Computed values

Within r2SCAN, B on Si's site next to interstitial H in diamond cubic Si in Fd-3m (charge 0, C3v symmetry, local vibrational mode: the highest of 3, an asymmetric B-H-Si stretch) (remark: rough, as the stretch pulls hard on its neighbours) is found to have a deuterium isotopic shift Δν in the harmonic approximation (D substituted for the defect H) of -571.3 1/cm and a harmonic frequency ratio r = ω(H)/ω(D) for deuterium substitution of the defect's hydrogen of 1.401.
Interstitial hydrogen complexed with aluminum replacing hafnium in ferroelectric orthorhombic HfO2 (charge -2, C1 symmetry, local vibrational mode: the 2nd highest of 3) was studied in r2SCAN, where its deuterium isotopic shift Δν in the harmonic approximation (D substituted for the defect H) equals -312.6 1/cm and its harmonic frequency ratio r = ω(H)/ω(D) for deuterium substitution of the defect's hydrogen equals 1.353.